r²SCAN with HSE06 band edges run on inverse spinel zinc orthostannate (P4122), As_i defect, under the most favourable growth conditions for the dopant, Δμ_As = 0 eV relative to the elemental phase (remark: a lower state may be missing; an unsure finite-size correction; not checked against measurements) finished: formation energy with Fermi level at valence band top (charge +4) = -4.68 eV, formation energy with Fermi level at valence band top (charge +3) = -3.45 eV, formation energy with Fermi level in mid gap = 1.46 eV
r²SCAN with HSE06 band edges + a polaron self-interaction correction run on ordered AlSb0.125As0.875 (F-43m), Hf_Al defect, ordered alloy, 16e site, 4 As neighbours at a mean 2.48 Å, most favourable growth conditions, Δμ_Hf = -1.23 eV and Δμ_Al = -0.18 eV relative to the elements (remark: not checked against measurements) finished: formation energy with Fermi level at valence band top (charge 0) = 2.24 eV
r²SCAN with HSE06 band edges run on alpha-tellurium dioxide, Ca_Te defect, at the chemical-potential limit giving the lowest formation energy, Δμ(Ca) = -6.73 eV, Δμ(Te) = -0.97 eV (elemental references) (remark: not converged with the cell's size; not checked against measurements) finished: formation energy with Fermi level at valence band top (charge 0) = 2.79 eV, formation energy with Fermi level at valence band top (charge -1) = 4.27 eV, formation energy with Fermi level at valence band top (charge -2) = 5.31 eV, formation energy with Fermi level in mid gap = 1.14 eV
r²SCAN with HSE06 band edges run on ordered Ga0.75Al0.25P (P-43m), Li_i defect, ordered alloy, under the most favorable growth conditions for the defect, Δμ_Li = -0.9 eV relative to the elemental phase (remark: a lower state may be missing; not checked against measurements) finished: formation energy with Fermi level at valence band top (charge +1) = -0.54 eV, formation energy with Fermi level in mid gap = 0.61 eV